First-principles data

compound; space group; lab value; method; long-wave birefringence by independent particles; long-wave refractive index by independent particles
BaSbS3; P21/c, no. 14; -; r²SCAN with independent particles and HSE06's gap, at long wavelengths; 0.059; 2.30
Cs3P11; R32; -; r²SCAN with independent particles and HSE06's gap, at long wavelengths; 0.146; 2.28
CdSiSe2S; C2221, no. 20; -; r²SCAN with independent particles and HSE06's gap, at long wavelengths; 0.041; 2.34
Cs4ZrTe3Se; R3c, no. 161; -; r²SCAN+rVV10 with independent particles and HSE06's gap, at long wavelengths; 0.044; 2.13
Hg6(PF6)Te4F3; I4/m, no. 87; -; r²SCAN with independent particles and HSE06's gap, at long wavelengths; 0.013; 2.25
Hg3Ta2O2F8; P21/c, no. 14; -; r²SCAN+rVV10 with independent particles and HSE06's gap, at long wavelengths; 0.546; 2.00
AgMoO2(AsO4); P21/c, no. 14; -; r²SCAN with independent particles and HSE06's gap, at long wavelengths; 0.196; 2.10
Al3AsSe2S; Amm2, no. 38; -; r²SCAN+rVV10 with independent particles and HSE06's gap, at long wavelengths; 0.011; 2.41
silicon carbide; R-3m, no. 166; "SiC (phase not stated): size of the birefringence = 0.043 (visible); SiC (α, wurtzite, P63mc): refractive index = 2.7 (at 420 nm, close to the bandgap wavelength)"; r²SCAN+rVV10 with independent particles and HSE06's gap, at long wavelengths; 0.270; 2.64
Sb2SiS4F4; C2, no. 5; -; r²SCAN+rVV10 with independent particles and HSE06's gap, at long wavelengths; 0.581; 2.35
AsSeI; P21/c, no. 14; -; r²SCAN+rVV10 with independent particles and r²SCAN+rVV10's gap, at long wavelengths; 0.629; 3.22
NaGeNSe; Pca21, no. 29; -; r²SCAN+rVV10 with independent particles and HSE06's gap, at long wavelengths; 0.248; 2.18
LiMo2Te4F; P63/mmc; -; r²SCAN+rVV10 with independent particles and HSE06's gap, at long wavelengths; 0.798; 3.48
KGeSiH; P63mc, no. 186; -; r²SCAN with independent particles and r²SCAN's gap, at long wavelengths; 0.603; 2.85
cesium hexachloroselenate; Fm-3m, no. 225; -; r²SCAN+rVV10 with independent particles and HSE06's gap, at long wavelengths; 0.000; 2.06
NbTeI; R3m, no. 160; -; r²SCAN+rVV10 with independent particles and G0W0's gap, at long wavelengths; 0.797; 3.65